Relaxed structures from a DFT study of these cases:
- tetrakis(dimethylamido)hafnium adsorbed on a full inhibitor layer of (dimethylamino)trimethylsilane (bound by SiMe3(NMe2) → SiC5H14N* + ½ H2; 2.0 per nm²) on bare Rh(111)
- the reaction Hf(NMe2)4 → C8H23HfN4* + H* (by C-H scission; Hf(NMe2)4 = tetrakis(dimethylamido)hafnium) at a full inhibitor layer of (dimethylamino)trimethylsilane (bound by SiMe3(NMe2) → SiC5H14N* + ½ H2; 2.0 per nm²) on bare Rh(111)
- the reaction [C5H14NSi]* + Hf(NMe2)4 → NMe2* + [C5H14NSi]Hf(NMe2)3* (Hf(NMe2)4 = tetrakis(dimethylamido)hafnium) at a full inhibitor layer of (dimethylamino)trimethylsilane (bound by SiMe3(NMe2) → SiC5H14N* + ½ H2; 2.0 per nm²) on bare Rh(111)
- the reaction Hf(NMe2)4 → Hf(NMe2)3* + NMe2* (Hf(NMe2)4 = tetrakis(dimethylamido)hafnium) at a full inhibitor layer of (dimethylamino)trimethylsilane (bound by SiMe3(NMe2) → SiC5H14N* + ½ H2; 2.0 per nm²) on bare Rh(111)
- tetrakis(dimethylamido)hafnium adsorbed on a full inhibitor layer of (dimethylamino)trimethylsilane (bound by SiMe3(NMe2) → SiC5H14N* + ½ H2; 2.0 per nm²), less one molecule per cell, on bare Rh(111)
- the reaction Hf(NMe2)4 → C8H23HfN4* + H* (by C-H scission; Hf(NMe2)4 = tetrakis(dimethylamido)hafnium) at a full inhibitor layer of (dimethylamino)trimethylsilane (bound by SiMe3(NMe2) → SiC5H14N* + ½ H2; 2.0 per nm²), less one molecule per cell, on bare Rh(111)

They can include metastable forms and reference structures, such as a clean host or a free molecule. Learned potentials proposed many of the starting structures, and made any amorphous part.

A slab (C13H38HfN5Rh64Si, net moment 3.2 μB), relaxed in r2SCAN+rVV10 with the first 32 atoms held:
122
Lattice="10.7142 0 0 -5.3571 9.2788 0 0 0 27.5" pbc="T T F"
Rh 0 1.546 6
Rh 2.679 1.546 6
Rh 5.357 1.546 6
Rh 8.036 1.546 6
Rh -1.339 3.866 6
Rh 1.339 3.866 6
Rh 4.018 3.866 6
Rh 6.696 3.866 6
Rh -2.679 6.186 6
Rh 0 6.186 6
Rh 2.679 6.186 6
Rh 5.357 6.186 6
Rh -4.018 8.506 6
Rh -1.339 8.506 6
Rh 1.339 8.506 6
Rh 4.018 8.506 6
Rh 1.339 0.773 8.187
Rh 4.018 0.773 8.187
Rh 6.696 0.773 8.187
Rh 9.375 0.773 8.187
Rh 0 3.093 8.187
Rh 2.679 3.093 8.187
Rh 5.357 3.093 8.187
Rh 8.036 3.093 8.187
Rh -1.339 5.413 8.187
Rh 1.339 5.413 8.187
Rh 4.018 5.413 8.187
Rh 6.696 5.413 8.187
Rh -2.679 7.732 8.187
Rh 0 7.732 8.187
Rh 2.679 7.732 8.187
Rh 5.357 7.732 8.187
Rh 2.673 0.003 10.342
Rh 4.01 2.32 10.345
Rh 6.701 2.319 10.328
Rh 2.662 4.645 10.346
Rh 5.354 4.642 10.336
Rh -1.34 6.96 10.335
Rh 1.333 6.97 10.345
Rh 4.008 6.969 10.345
Rh 6.69 6.963 10.345
Rh 2.67 9.278 10.341
Rh -0.009 0.017 10.355
Rh -1.337 2.328 10.371
Rh 1.323 2.325 10.351
Rh -2.67 4.635 10.359
Rh -0.013 4.637 10.368
Rh 0.002 9.276 10.353
Rh 2.681 1.552 12.491
Rh 5.337 1.559 12.486
Rh 8.019 1.552 12.456
Rh 1.339 3.869 12.502
Rh 4.009 3.862 12.49
Rh 6.666 3.874 12.482
Rh -2.697 6.197 12.487
Rh -0.002 6.202 12.481
Rh 2.641 6.184 12.527
Rh 5.367 6.172 12.541
Rh -4.006 8.505 12.493
Rh -1.357 8.508 12.5
Rh 4.011 8.522 12.511
Rh -0.001 1.535 12.593
Rh -1.361 3.875 12.682
Rh 1.319 8.524 12.668
H 3.995 6.967 13.465
C -0.056 1.223 14.642
H 1.599 4.4 14.666
C 1.429 8.978 14.731
H 6.391 0.73 14.78
H 7.083 3.896 14.831
H -1.133 8.001 14.752
H 9.847 0.534 14.915
H 0.881 0.732 14.941
N -1.509 3.868 14.883
H 2.52 8.981 14.897
H 7.809 2.284 15.049
H -2.24 5.842 15.021
H -0.469 5.705 15.064
H 5.05 5.912 15.178
C 7.898 3.338 15.319
C -1.4 5.244 15.399
Si -0.174 2.815 15.549
C 1.388 3.822 15.584
N 0.779 8.126 15.645
C -0.647 8.316 15.705
H 4.453 0.099 15.839
H 2.248 3.166 15.752
H 3.524 5.282 15.787
C 4.43 5.817 16.089
H 5.947 7.972 16.057
H 7.781 3.443 16.405
H 1.333 4.544 16.406
H -1.433 5.252 16.5
H -1.096 7.734 16.513
N 4.123 7.11 16.667
H 4.984 5.177 16.797
C 5.339 7.835 16.965
Hf 2.177 7.574 17.088
H 6.215 1.223 17.195
C -0.613 2.462 17.345
H 9.298 1.726 17.424
H 5.115 8.822 17.374
H 5.962 7.29 17.693
H 0.272 2.031 17.826
H -0.89 3.351 17.92
C 6.689 1.134 18.175
N 2.196 9.254 18.222
H 7.251 2.06 18.363
H 3.073 4.773 18.37
N 1.491 6.149 18.366
H -0.192 7.376 18.689
H 1.504 4.081 18.812
H 5.895 1.084 18.936
C 2.141 4.974 18.901
H -0.504 5.646 18.89
C 0.246 6.437 19.049
H 3.518 8.246 19.515
C 2.911 9.157 19.482
H 8.949 0.73 19.622
H 2.378 5.097 19.969
H 0.389 6.539 20.135
H 2.225 9.132 20.342

A slab (C13H38HfN5Rh64Si, net moment 3.1 μB), relaxed in r2SCAN+rVV10 with the first 32 atoms held:
122
Lattice="10.7142 0 0 -5.3571 9.2788 0 0 0 27.5" pbc="T T F"
Rh 0 1.546 6
Rh 2.679 1.546 6
Rh 5.357 1.546 6
Rh 8.036 1.546 6
Rh -1.339 3.866 6
Rh 1.339 3.866 6
Rh 4.018 3.866 6
Rh 6.696 3.866 6
Rh -2.679 6.186 6
Rh 0 6.186 6
Rh 2.679 6.186 6
Rh 5.357 6.186 6
Rh -4.018 8.506 6
Rh -1.339 8.506 6
Rh 1.339 8.506 6
Rh 4.018 8.506 6
Rh 1.339 0.773 8.187
Rh 4.018 0.773 8.187
Rh 6.696 0.773 8.187
Rh 9.375 0.773 8.187
Rh 0 3.093 8.187
Rh 2.679 3.093 8.187
Rh 5.357 3.093 8.187
Rh 8.036 3.093 8.187
Rh -1.339 5.413 8.187
Rh 1.339 5.413 8.187
Rh 4.018 5.413 8.187
Rh 6.696 5.413 8.187
Rh -2.679 7.732 8.187
Rh 0 7.732 8.187
Rh 2.679 7.732 8.187
Rh 5.357 7.732 8.187
Rh 2.674 0.004 10.34
Rh 8.026 0.001 10.343
Rh 1.323 2.324 10.346
Rh 4.011 2.319 10.347
Rh 6.702 2.322 10.328
Rh 2.662 4.644 10.344
Rh 5.355 4.644 10.345
Rh -1.341 6.959 10.332
Rh 1.33 6.97 10.346
Rh 4.011 6.968 10.332
Rh -0.009 0.018 10.352
Rh -1.337 2.328 10.375
Rh -2.67 4.634 10.368
Rh -0.014 4.638 10.37
Rh 6.691 6.962 10.351
Rh 0.003 9.275 10.354
Rh 2.677 1.556 12.488
Rh 5.333 1.556 12.489
Rh 8.02 1.554 12.458
Rh 6.666 3.845 12.506
Rh 1.34 3.869 12.501
Rh 3.996 3.873 12.499
Rh -2.671 6.208 12.508
Rh -0.006 6.201 12.484
Rh 2.659 6.199 12.491
Rh 5.305 6.207 12.527
Rh -4.026 8.512 12.494
Rh -1.362 8.51 12.495
Rh 4.003 8.501 12.48
Rh 0 1.527 12.602
Rh -1.336 3.859 12.694
Rh 1.326 8.517 12.683
H 6.66 5.453 13.448
H 6.258 0.832 14.696
C -0.004 1.173 14.65
H 1.74 4.279 14.681
H -1.273 8.036 14.654
C 1.286 9.071 14.724
H 9.883 0.506 14.931
H 0.926 0.655 14.927
N -1.417 3.824 14.914
H 7.171 3.804 14.891
H 4.67 6.973 14.955
H 2.366 9.083 14.963
H 7.933 2.217 15.115
H -0.397 5.679 15.065
H -2.169 5.784 15.104
H 3.081 6.256 15.227
C 8.003 3.276 15.373
C -1.306 5.2 15.438
Si -0.085 2.763 15.575
C 1.489 3.757 15.621
N 0.577 8.277 15.648
C -0.849 8.436 15.61
H 4.212 0.216 15.658
C 4.022 6.522 15.735
H 2.335 3.099 15.845
H 4.498 5.579 16.052
H 1.426 4.522 16.402
H -1.33 7.889 16.425
H 7.905 3.387 16.459
H -1.284 5.198 16.539
N 3.792 7.429 16.838
H 5.675 8.375 16.75
H 6.072 1.513 17.107
Hf 1.846 7.849 17.23
C -0.531 2.393 17.37
H 9.36 1.677 17.451
C 5.019 7.859 17.467
H 0.344 1.935 17.842
H 5.585 7.004 17.871
H -0.785 3.281 17.955
C 6.409 1.464 18.146
H 7.062 2.331 18.33
H 4.811 8.55 18.287
N 7.104 0.222 18.404
N 1.197 6.341 18.435
H 2.908 5.133 18.471
H -0.631 7.359 18.696
H 5.527 1.582 18.794
H 1.4 4.269 18.821
H -0.745 5.602 18.867
C 1.938 5.217 18.966
C -0.101 6.473 19.065
C 7.628 0.166 19.754
H 8.396 0.937 19.92
H 2.115 5.325 20.048
H 2.731 8.471 19.952
H -0.017 6.573 20.158
H 6.838 0.317 20.505

A slab (C5H14NRh64Si, net moment 2 μB), relaxed in r2SCAN+rVV10 with the first 32 atoms held:
85
Lattice="10.7142 0 0 -5.3571 9.2788 0 0 0 25" pbc="T T F"
Rh 0 1.546 6
Rh 2.679 1.546 6
Rh 5.357 1.546 6
Rh 8.036 1.546 6
Rh -1.339 3.866 6
Rh 1.339 3.866 6
Rh 4.018 3.866 6
Rh 6.696 3.866 6
Rh -2.679 6.186 6
Rh 0 6.186 6
Rh 2.679 6.186 6
Rh 5.357 6.186 6
Rh -4.018 8.506 6
Rh -1.339 8.506 6
Rh 1.339 8.506 6
Rh 4.018 8.506 6
Rh 1.339 0.773 8.187
Rh 4.018 0.773 8.187
Rh 6.696 0.773 8.187
Rh 9.375 0.773 8.187
Rh 0 3.093 8.187
Rh 2.679 3.093 8.187
Rh 5.357 3.093 8.187
Rh 8.036 3.093 8.187
Rh -1.339 5.413 8.187
Rh 1.339 5.413 8.187
Rh 4.018 5.413 8.187
Rh 6.696 5.413 8.187
Rh -2.679 7.732 8.187
Rh 0 7.732 8.187
Rh 2.679 7.732 8.187
Rh 5.357 7.732 8.187
Rh 2.669 0.003 10.34
Rh 5.35 0.002 10.341
Rh 8.034 0.006 10.341
Rh 4.004 2.32 10.344
Rh 6.699 2.321 10.339
Rh 2.664 4.637 10.346
Rh 5.356 4.639 10.342
Rh -1.346 6.958 10.337
Rh 1.33 6.957 10.344
Rh 4.013 6.966 10.344
Rh 6.692 6.962 10.349
Rh -0.007 0.017 10.357
Rh -1.338 2.33 10.38
Rh 1.323 2.321 10.354
Rh -2.671 4.632 10.365
Rh -0.016 4.63 10.369
Rh 2.684 1.546 12.495
Rh 5.343 1.545 12.499
Rh 8.008 1.537 12.482
Rh 1.341 3.87 12.506
Rh 4.015 3.869 12.499
Rh 6.667 3.87 12.492
Rh -2.691 6.201 12.492
Rh -0.004 6.203 12.489
Rh 2.675 6.191 12.502
Rh 5.341 6.185 12.505
Rh -4.02 8.494 12.501
Rh -1.345 8.511 12.498
Rh 1.328 8.505 12.505
Rh 4.005 8.488 12.499
Rh -0.005 1.527 12.599
Rh -1.359 3.871 12.683
C -0.074 1.236 14.657
H 1.691 4.379 14.666
H 7.104 3.912 14.834
H 9.788 0.592 14.916
N -1.487 3.889 14.878
H 0.836 0.703 14.965
H 7.825 2.297 15.032
H -0.469 5.745 15.038
H -2.239 5.862 15.026
C 7.92 3.349 15.313
C -1.389 5.274 15.39
Si -0.147 2.842 15.557
C 1.437 3.824 15.585
H 2.272 3.144 15.778
H 7.805 3.447 16.4
H 1.412 4.566 16.389
H -1.407 5.283 16.489
C -0.575 2.514 17.359
H 9.306 1.817 17.468
H 0.297 2.052 17.829
H -0.806 3.418 17.93
